Calculated properties

transition-state theory on rev-vdW-DF2//r2SCAN+rVV10 gives MoCl5 adsorbed on amorphous Si3N4 bearing 4.3 fluorine atoms and 4.3 NH groups per square nanometer (1.16 nm² cell, gas at 10 Pa) (remark: not checked against measurements; one patch of a glass that a learned potential made; the slab has a lower form) a log10 of the fractional coverage of physisorbed or chemisorbed intact molecules in equilibrium with the gas at 250 °C, not counting reactions of -6.6. transition-state theory on optB88-vdW//r2SCAN+rVV10 gives tricarbonyl(2,3-dimethylbutadiene)ruthenium adsorbed on a full inhibitor layer of trimethoxy(propyl)silane (bound by Si(nPr)(OMe)3 + H* → SiC5H13O2* + CH4O; 2.8 per nm²) on amorphous SiO2 surface bearing 4.1 OH groups per nm² (1.45 nm² cell, gas at 10 Pa) (remark: not checked against measurements; one patch of a glass that a learned potential made; the slab has a lower form; with estimated vibrations) a log10 of the fractional coverage of physisorbed or chemisorbed intact molecules in equilibrium with the gas at 250 °C, not counting reactions of -7.9. transition-state theory on rev-vdW-DF2//r2SCAN+rVV10 gives tetrakis(dimethylamido)hafnium adsorbed on a full inhibitor layer of C6H6 (bound by C6H6 → C6H5* + ½ H2; 2.7 per nm²), less one molecule per cell, on bare W(110) (1.48 nm² cell, gas at 10 Pa) (remark: not checked against measurements; with estimated vibrations) a log10 of the fractional coverage of physisorbed or chemisorbed intact molecules in equilibrium with the gas at 250 °C, not counting reactions of -10.2.